{"formula": "MnFe7N2", "sg": "I4/mmm", "xc": "MACE-MPA-0 (machine-learned potential)", "elastic Debye temperature [K]": 545.3}
{"formula": "TiRh3", "sg": "No. 221", "case": "+3% [001] uniaxial strain, lateral dimensions fixed", "xc": "DFT-HSE06", "remark": "without LO-TO splitting", "top optical phonon [cm-1]": 220}
{"formula": "PtAg5", "sg": "No. 189", "xc": "PET-MAD-S 1.6 (machine-learned potential)", "lowest optical phonon at the zone centre (negative if imaginary) [cm⁻¹]": 66.80}
{"formula": "CaGeTe2", "sg": "No. 166", "case": "at p = 3 GPa", "xc": "DFT-r2SCAN", "remark": "without LO-TO splitting", "top optical phonon [cm-1]": 211}
{"formula": "BaSrAsI", "sg": "No. 160", "xc": "r2SCAN+SOC", "hole mass (harmonic mean over directions) [m_e]": 0.808}
{"formula": "VMoN", "sg": "P4/nmm", "case": "on the lattice of NbMoN", "xc": "DFT-PBEsol", "remark": "without LO-TO splitting", "top optical phonon [cm-1]": 629}
{"formula": "Ta2Se5", "sg": "No. 65", "xc": "DFT-HSE06", "volume [Å³/atom]": 28.1}
{"formula": "SnH", "sg": "No. 164", "xc": "DFT-HSE06", "calculated smallest direct gap [eV]": 0.744}